Simulation summary

Crystal  Symmetry  Functional  Mean distance d_avg of the 14 nearest atoms from the Cs site [Å]
Cs3At2IBr3Cl3  Cm, No. 8  r2SCAN meta-GGA  4.024